Simulation summary

According to HSE06 ΔSCF, an Al atom (bonded to 4 O at 1.75 to 1.91 Å and 1 F at 1.87 Å; bonded to the added F; 2.2 Å into the amorphous Al2O3 from the interface) at an O vacancy with added F (charge +1; 1.8 Å into the amorphous Al2O3 from the interface) in a stack of amorphous Al₂O₃ on an amorphous In₃GaZn₂O₈ substrate (remark: atoms' shifts narrowly missed their lab check; one small model of the interface; includes a wider rearrangement of the stack; the frozen core made Al's shifts 12% off in test molecules) has an Al 2p core-level shift relative to the same atom in the defect-free structure of 0.80 eV.